The reaction O-WCl4* + H2 → O-WHCl3* + HCl (co-reactant's ligand exchange; following O-H* + WCl5 → O-WCl4* + HCl; the grafted W is bonded to one O and one OH of the surface) on α-cristobalite SiO2(101) with 4.9 single silanols per nm² (1.63 nm² cell) was studied in HSE06-D3(BJ)//r2SCAN+rVV10 (remark: r2SCAN+rVV10 missed its lab check on barriers), where its transition-state energy relative to the adsorbed state equals 0.95 eV, its TS energy vs. separated reactants equals 0.83 eV, its reverse activation energy from the adsorbed products equals 0.29 eV and its Ea,overall incl. desorption (largest energy increase from any state to a later one) equals 0.95 eV. Within r2SCAN+rVV10, the reaction O-H* + InMe3 → O-InMe2* + CH4 (first ligand exchange) on Ge(100)-(2×1) with 0.5 ML OH and 0.5 ML H, one of each per dimer, every OH on the same side of the dimer row (1.28 nm² surface cell) (remark: this method missed its lab check on barriers) is found to have a transition-state energy relative to the adsorbed state of 0.79 eV, a TS energy vs. separated reactants of -0.29 eV, a reverse activation energy from the adsorbed products of 1.65 eV and an Ea,overall incl. desorption (largest energy increase from any state to a later one) of 0.79 eV. Within HSE06-D3(BJ)//r2SCAN+rVV10 with a ωB97M-V cluster correction, the etch step (*N)Si(OH)3 + H2O(g) → *NH + Si(OH)4(g) (H2O breaking the last Si-N back bond; once the site has reacted with 2 H2O) on amorphous Si3N4 with 4.3 NH2 and 4.3 NH per nm² (at the Si that starts bonded to O at 1.62, O at 1.64, O at 1.64 and N at 1.75 Å, whose 1.75 Å bond breaks, 1.16 nm² cell) (remark: r2SCAN+rVV10 missed its lab check on barriers; its edge-sharing tetrahedra may be unusually reactive; one patch of a glass that a learned potential made; one site of one small amorphous model; the surface is metastable, as it has a lower form) is found to have an intrinsic activation barrier (referenced to the adsorbed reactants) of 1.82 eV. The reaction O-H* + GeBr4 → O-GeBr3* + HBr (first ligand exchange) on hydroxylated monoclinic HfO₂ (1̄11) with terminal and bridging OH densities of 2.3 and 2.3 nm⁻² respectively (1.31 nm² supercell) was studied in r2SCAN+rVV10 (remark: this method missed its lab check on barriers; other bonds change too), where its activation energy (from an intermediate) equals 0.80 eV, its energy of the transition state with respect to the infinitely separated reactants equals -0.56 eV, its Ea,rev from an intermediate equals 1.10 eV and its overall ΔE‡ including the desorption step (greatest rise from any state to any that follows it) equals 1.31 eV. Within HSE06-D3(BJ)//r2SCAN+rVV10, the ligand transfer F* + Hacac → acac* + HF, which hands acac to a top Ga atom (originally bonded to 5 F) on amorphous GaF₃ (1.39 nm² surface cell) (remark: r2SCAN+rVV10 missed its lab check on barriers; a lower path may exist; one site of one small amorphous model) is found to have a ΔE‡ relative to the adsorbed state of 0.90 eV, an ETS relative to the separated reactants of -0.55 eV and a reverse activation barrier relative to an intermediate of 0.42 eV. The etch step CH2F2(g) → CH2F (on 1 Si) + F (on 1 Si) (CH2F2 breaking its C-F bond) on bare Si(111)-(2×2) with adatoms and rest atoms (1.54 nm² surface cell) was studied in RPBE//r2SCAN+rVV10 (remark: not checked against measurements), where its ΔE‡ relative to the adsorbed state equals 0.82 eV, its ETS relative to the separated reactants equals 0.90 eV, its Eb,rev equals 3.56 eV and its max_(i<j) (Ej − Ei) along the reaction path equals 0.90 eV. The reaction Si-Si + H2 → Si-H + H-Si of one molecule with one Si-Si bond in amorphous SiOₓ with x = 1.5 (modelled as Si44O66) (at the bond with the lowest transition state found) was studied in r2SCAN+rVV10 (remark: barely checked against measurements; the glass is a bond-switching model; probably about 0.2 eV too low, to judge by coupled cluster on molecules), where its ΔE‡ relative to the molecule's lowest minimum beside the bond equals 1.43 eV. The reaction O-H* + GeF4 → O-GeF3* + HF (first ligand exchange) on hydroxylated α-Al₂O₃(0001) surface with 15.3 nm⁻² of bridging OH (1.37 nm² supercell) was studied in rev-vdW-DF2//r2SCAN+rVV10 (remark: r2SCAN+rVV10 missed its lab check on barriers), where its activation energy (from an intermediate) equals 0.49 eV, its energy of the transition state with respect to the infinitely separated reactants equals -0.93 eV and its Ea,rev from an intermediate equals 0.30 eV.